DFT results

Q: What does DFT-LDA give for ZrRuTe (F-43m)?
A: The m_e* is 0.43 m_e.

Task: estimate the r²SCAN result for LiAgSc2S4 (I-4, No. 82) (remark: without LO-TO splitting).
Answer: maximum zone-center phonon frequency (no LO-TO splitting) 353 cm^-1